Computed values

According to RPBE on rescaled r²SCAN geometries, a free-standing 1.06 nm thick (110) film of IrAl [Pm-3m] (5 atomic layers, with 7.9 N atoms/nm² adsorbed in an ordered layer on the top face, 300 K, current along [1-10]) (remark: not checked against measurements) has a G_ball/W (ΔE_F = -0.2 eV) of 7.36 G₀/nm, a G_ball/W (ΔE_F = -0.1 eV) of 6.69 G₀/nm, a G_ball/W (ΔE_F = +0.1 eV) of 5.01 G₀/nm and a G_ball/W (ΔE_F = +0.2 eV) of 4.51 G₀/nm.

According to hybrid DFT (HSE06), an O vacancy in amorphous In-Ga-Zn oxide (In:Ga:Zn = 1:1:2) (162-atom sample no. 8, Fermi level at the conduction band minimum, against ½O2) (remark: a learned potential made the glass; not checked against measurements; corrected for the glass's own relaxation) has an E_form,min + E_mig (long-range), charge +2 of 3.52 eV.

At the DFT (r2SCAN) level, an In atom (bonded to 5 O; 3.09 Å from the defect) at an O vacancy (charge 0; the missing O was bonded to 2 In and 1 Ga; nearest metals In at 1.9 Å, In at 1.9 Å, Ga at 3.0 Å, In at 3.1 Å and Ga at 3.5 Å) in amorphous-phase InGaZnO4 (remark: such values missed their lab check, which had only other elements; a learned potential made the glass) shows a QCC C_Q for In-115 of 278 MHz and an electric field gradient asymmetry parameter of 0.78.

At the DFT (PBEsol) level, rutile TiO2 ((101) film clamped to the lattice of RhO2, space group P21/c, the ideal rutile cell's axes, single domain at 0 K and fixed strain) (remark: the same calculation in r2SCAN+rVV10 missed its lab check; functionals disagree over twofold along one direction; undoped rutile TiO2 comes out much too soft) shows an isotropic average of the static dielectric tensor of 359, a static ε_r perpendicular to the film surface of 620, a static dielectric constant ε_0 in the a direction of 363, a static relative permittivity along the b axis of 191 and a c-axis static κ of 520.

At the harmonic transition-state theory on rev-vdW-DF2 level, CH3CH(O)CH2N(CH2)CH2* → CH3CH(O)CH2NCH2* + CH2* over Ni-terminated δ-Ni2Si (100) (b < a < c) (remark: this method missed its lab check on barriers) shows a log10 of the rate constant of the forward reaction in s⁻¹ at 200 °C of 0.4, a log10 of the rate constant of the forward reaction in s⁻¹ at 300 °C of 2.7, a log10 of the rate constant of the forward reaction in s⁻¹ at 400 °C of 4.3 and a 300 °C reverse rate constant per site at unit coverages, log10(k/s⁻¹) of 3.1.

At the r²SCAN+rVV10 level, the reaction Si-O + HF → Si-F + H-O of one molecule with one Si-O bond in methyl-terminated OSG (SiCOH) with Me/Si ≈ 0.33 (Si30C10O55H30 cell) (representative scissile bond of 1.6 Å, attacked Si center 4-fold coordinated by O, departing O 2-fold by Si with a bond angle of 164°) (remark: this method missed its lab check on reaction energies; the glass is a bond-switching model) shows a Gibbs free energy of reaction at 25 °C with each gas at 1 bar of 0.41 eV, a Gibbs free energy of reaction at 400 °C with each gas at 1 bar of 0.97 eV and a Gibbs free energy of reaction at 900 °C with each gas at 1 bar of 1.70 eV.

At the ωB97X-D3(BJ) level, gaseous SnMe3(NH2) (name: amidotrimethyltin) shows a Hirshfeld atomic charge of Sn of 0.56 e, a lowest Hirshfeld charge on a single methyl ligand of -0.13 e, a most positive Hirshfeld ligand charge q(CH3) of -0.11 e and a net Hirshfeld charge on the amido (NH2) group of -0.21 e.

At the RPBE + transition-state theory with r²SCAN vibrations level, the Sc adatom on Al-terminated L12 Al3Sc(110) (bulk-truncated surface, most stable termination) (remark: the same calculation in r2SCAN missed its lab check on pure metals' adatoms; its lowest form is Sc on Al's site plus Al adatom; uses lower magnetic states in which it wasn't relaxed) shows a log10 D_defect (cm²/s) at 300 °C, ∥ [001] of -9.2, a log₁₀ δD (surface mass transport, cm³/s, 100 °C, along [001], stoichiometric) of -29.3, a log₁₀ δD (surface mass transport, cm³/s, 300 °C, along [001], stoichiometric) of -22.0 and a log₁₀ δD (surface mass transport, cm³/s, 400 °C, along [001], stoichiometric) of -20.0.

According to B3LYP-D4/C-PCM, the second transition state in the aqueous cleavage of the Si-Si bond of SiH(OH)-SiH2 in the ring SiH(OH)(SiH2)4 (a cluster model of amorphous silicon) by OH⁻ (3 further explicit waters, etchant at 1 mol/L, direct path with no adduct; at this point: H transfer) has a Si–Si distance to the leaving group of 4.042 Å and an imag. freq. (abs. value) of 1126 1/cm.

According to PBEsol ΔSCF on HSE06 geometries, an O atom (bonded to 2 Si at 1.59 to 1.60 Å with an angle of 144°; 3.7 Å into the amorphous SiO2 from the interface) in a stack of SiO2/Si(110) stack (structure 2) (remark: atoms' shifts narrowly missed their lab check; one small model of the interface) has a ΔBE(O 1s) vs. the amorphous SiO2 interior mean of -0.16 eV, an O 1s XPS shift (initial-state part, referenced to the average peak position inside the amorphous SiO2 film) of -0.27 eV and a core-hole screening contribution to the O 1s shift with respect to the average line in the interior of the amorphous SiO2 of 0.11 eV.

According to HISS, a Si_3≡C• defect near the interface of SiO2 on the polar faces of 4H-SiC (0.8 Å into the 4H-SiC from interface 2, the C face, (000-1), of 4H-SiC against SiO2, total charge 0, reaction: C-H + H2O → C-OH + H2) (remark: one path at one site in one model; an end point may not be fully relaxed; not checked against measurements) has an initial state (IS) energy with the noninteracting neutral passivated defect and H2O gas molecule as the reference of 1.01 eV.

According to HSE06-D3(BJ)//r²SCAN+rVV10, the reaction O-SiH3* + N2H4 → O-SiH2(NHNH2)* + H2 (co-reactant's ligand exchange; following O-H* + SiH3(NiPr2) → O-SiH3* + HNiPr2; the grafted Si is bonded to one O of the surface) on α-cristobalite SiO2(101) terminated by 4.9 non-geminal single silanol groups per nm² (1.63 nm² surface cell) (remark: not checked against measurements) has a pre-reaction adsorption energy, negative when bound of -0.95 eV, an overall reaction energy, from separated reactants to separated products of -0.81 eV, an overall reaction energy at the best site found, separated reactants to separated products of -0.98 eV, an energy of the adsorbed products relative to the separated reactants, before desorption of -0.90 eV and a desorption energy of the gaseous product of 0.09 eV.

According to r²SCAN + transition-state theory with r²SCAN vibrations, interstitial Si in IrSi [Pnma] (remark: this method missed its lab check on diffusion in compounds; the perfect crystal would probably distort at 0 K; a lower path may exist; the crystal distorts easily, so it may depend on the cell) has a log10 D_d ∥ a (defect diffusivity in cm²/s, T = 300 °C) of -11.6.

At the HSE06 on r²SCAN geometries level, β-Ga2O3 (C2/m) with Ti on 4.17% of the Ga sites (1.6×10²¹ cm⁻³) (periodic array of neutral dopants, site beside 6 O, at the undoped r2SCAN lattice, site symmetry m, no spin-orbit coupling) (remark: not checked against measurements) shows a calculated mean energy of the majority-spin Ti d level in the gap (above the valence band edge) of 3.05 eV, a calculated bottom of the majority-spin Ti d level in the gap (above the valence band edge) of 3.03 eV, a calculated top of the majority-spin Ti d level in the gap (above the valence band edge) of 3.08 eV, a filling of the majority-spin Ti d level in the gap of 100 % and a share on Ti of the majority-spin Ti d level in the gap of 88 %.

At the hybrid DFT (HSE06) level, Ta_i in β-trisilicon tetranitride [P6_3/m, hexagonal] (charge -2, spin 1/2, about C1 symmetry, nucleus: Si with 4 N at 1.78 to 1.83 Å, 2.58 Å from the atom with the most spin) (remark: a lower, rearranged state exists; the isotropic part lacks core polarization) shows a weakest principal silicon-29 hyperfine coupling of 14.2 MHz, an intermediate-magnitude principal value of the ²⁹Si hyperfine tensor of 16.0 MHz and a largest-magnitude principal component of A(²⁹Si) of 16.5 MHz.

According to RPBE//rev-vdW-DF2, SiH4 adsorbed on Mo(110) precovered with 2.7 N(CH3)2 per nm² (1.12 nm² cell) (remark: the same calculation in rev-vdW-DF2 missed its lab check on clean surfaces; the layer rearranges into a higher form than its reference, and a lower one may exist; an adsorbed state may be short-lived; it may split as it lands) has a binding energy to the surface (negative if bound) of -1.55 eV and a weakening of adsorption relative to the clean surface (positive if weaker) of 0.28 eV.

According to ωB97M-V//ωB97X-D3(BJ), the gas-phase electron-impact dissociative ionization e + AsHBr2 → AsHBr⁺ + Br + 2e (remark: not checked against measurements) has an E_th (thermochemical, 0 K) of 11.23 eV.

According to r²SCAN+rVV10, an R-type BN bilayer whose stacking order changes from Ab Bc to Ab Ca as one layer slides over the other (vertical pressure P_z = 4 GPa, site labels in bottom-up order, uppercase anions) (remark: not checked against measurements) has a lattice constant (fixed at the monolayer value) of 2.498 Å, a change in the vacuum-to-vacuum electric potential difference, top minus bottom of -421.9 mV, a switchable vertical polarization in 2D (half the absolute difference in areal dipole density between the two states) of 1.868 pC/m, a sliding energy barrier of 9.29 meV per unit cell, an area-normalized sliding barrier of 1.719 meV/Å² and an ideal interlayer shear strength of 592 MPa.

At the CCSD(T)//ωB97X-D3(BJ) level, the gas-phase dissociative ionization e⁻ + GaMe2(NMe2) → GaMe(NMe2)⁺ + CH3 + 2 e⁻ (remark: not checked against measurements) shows an E_th (thermochemical, 0 K) of 9.44 eV.

At the RPBE-D3//r²SCAN+rVV10 level, NF3 adsorbed on bare Si(100), with buckled dimers (p(2×2)) (coverage 0.85 per nm², intact) (remark: the same calculation in r2SCAN+rVV10 missed its lab check; at best metastable, as a reacted form is lower in r2SCAN+rVV10) shows a ΔE_ads (negative means binding) of -0.01 eV.

At the PBEsol ΔSCF on r²SCAN+rVV10 geometries level, a surface As atom (bonded to 3 Ga, and to Hf of the adsorbate; 0.2 Å below the adsorbate-free surface's top heavy atom; one of 2 alike) beside intact adsorbed HfCl4 on pristine GaAs(110) (adsorbed at a surface density of 0.74 × 10¹⁴ per cm²) (remark: its lab check passed, but had no case like this) shows an As 3d5/2 core-level shift with respect to the substrate line of -0.10 eV.

At the r²SCAN-D4//ωB97X-D3(BJ) level, the gas-phase dissociative electron attachment e⁻ + SiI(NMe2)3 → Si(NMe2)3 + I⁻ (remark: not checked against measurements) shows an E_th (thermochemical, 0 K) of 0.43 eV.

At the ωB97M-V/SMD//B3LYP-D4 with no outer waters level, [MoO(OH)2(H2O)3]⁺(aq) (distorted octahedral geometry, doublet spin state) shows a HOMO energy level (E_HOMO) of -9.475 eV, an E_LUMO (possibly a diffuse state) of -0.379 eV, a continuum-model energy of solvation of -407.6 kJ mol⁻¹ and a dipole moment (origin at the center of mass) of 12.99 D.

According to transition-state theory on rev-vdW-DF2//r²SCAN+rVV10 (no better than guessing on published processes), the initial uptake of bis(cyclopentadienyl)cobalt with no inhibitor on Cu2O(100) (native Cu oxide model, 5.6 bridging OH/nm²) vs. a-SiO2 (4.1 OH/nm²) (10 Pa precursor partial pressure) (remark: this method missed its lab check on sticking probabilities; first steps on ideal surfaces, not a film's selectivity; one patch of a glass that a learned potential made; the slab has a lower form; this approach missed its lab check on selectivity) has a log₁₀ of the uptake selectivity ratio, oxidized Cu over SiO2, at 150 °C of -1.0, a log₁₀ of the uptake selectivity ratio, oxidized Cu over SiO2, at 250 °C of -2.7 and a log₁₀ of the uptake selectivity ratio, oxidized Cu over SiO2, at 350 °C of -3.2.

At the LAK + Boltzmann transport with a constant mean free path level, ZrTi2Ga4 [I4/mmm] (r2SCAN structure) (remark: the same calculation in r2SCAN missed its lab check; so anisotropic that a polycrystal's value can lie far from the mean) shows a low-field Hall coefficient R_0 for H ∥ a at T = 295 K of 3.02 ×10⁻¹⁰ m³/C, a 295 K low-field ordinary Hall coefficient (B along c, electrons negative, holes positive) of 1.49 ×10⁻¹⁰ m³/C and a direction-averaged ordinary low-field Hall coefficient R_H at 295 K (negative for electrons) of 2.51 ×10⁻¹⁰ m³/C.

At the scalar-relativistic CCSD(T) level, a neutral Ca atom interacting with a neutral Bi atom in vacuum (lowest electronic state obtained, classical binary collision, repulsive part of the potential only, energy in the centre-of-mass frame) (remark: not checked against measurements; less sure, as one determinant describes the pair poorly) shows a momentum-transfer cross section at 100 eV of 5.24 Å², a momentum-transfer cross section at 300 eV of 3.13 Å², a momentum-transfer cross section at 1000 eV of 1.64 Å² and a momentum-transfer cross section at 3000 eV of 0.850 Å².

According to PBE0-D3(BJ)//ωB97X-D3(BJ), the gas-phase dissociative ionization e⁻ + WO(NH2)2 → W(NH2)2 + O⁺ + 2 e⁻ (remark: not checked against measurements; a ground state's spin is unsure) has an E_th (thermochemical, 0 K) of 21.56 eV.

At the ωB97X-D3(BJ) level, gaseous AlMe(SiH3)⁻ (singlet, anion of: methyl(silyl)aluminium) shows a distance between Al and C of 2.049 Å, a distance between Al and Si of 2.575 Å and a ∠C–Al–Si of 91 degrees.

At the HSE06 on r²SCAN+rVV10 geometries level, antipolar orthorhombic (Pbca) ZrO2 co-doped with 6.25 cat.% Ga and 6.25 cat.% Nb (no applied stress, one SQS realization with cell contents Zr28Ga2Nb2O64) (remark: not checked against measurements) shows a ΔE_HOMO relative to the polar Pca2_1 phase, aligned at the anions of -0.08 eV and a CBO with respect to the polar Pca21 phase, aligned at the anions of -0.12 eV.

At the DFT (PBEsol) level, Pd5In3 [Pbam, orthorhombic] (r2SCAN cell and atomic positions, with b > a > c) shows a ballistic conductance per unit area across the (111) plane of 0.476 ×10¹⁵ S/m².

According to hybrid DFT (HSE06), near-interfacial V_O defect with one H atom added, a-SiO2 on a-InGaZnO4 (1.6 angstroms inside the SiO2 (amorphous) from interface 1) (remark: one site in one model; the passivant doesn't stay bonded at the defect; an unsure charge correction; not checked against measurements) has a binding energy relative to interstitial H 4.1 Å into amorphous SiO2, bound positive, Fermi level at the amorphous InGaZnO4 valence band edge of 0.12 eV, an E_B, positive when bound, relative to interstitial H 4.1 Å deep in amorphous SiO2, E_F at the centre of the amorphous InGaZnO4 gap of 0.12 eV and an E_bind (> 0 if bound) relative to interstitial H 4.1 Å into amorphous SiO2, E_F at CBM (a-InGaZnO4) of 0.12 eV.

At the DFT (PBEsol) level, the band of the O-H stretch of hydrogen-bonded OH bonded to two Hf (one mode per cell) at the reacting site after the step O-H* + HfCl4 → O-HfCl3* + HCl on hydroxylated m-HfO2(-111) with 2.3 terminal and 2.3 bridging OH groups per nm² (cell area 1.3 nm²) (remark: not checked against measurements; the product may have lower forms; rough, from few k-points) shows an I_IR per cell (in-plane, x + y) of 2700 km/mol.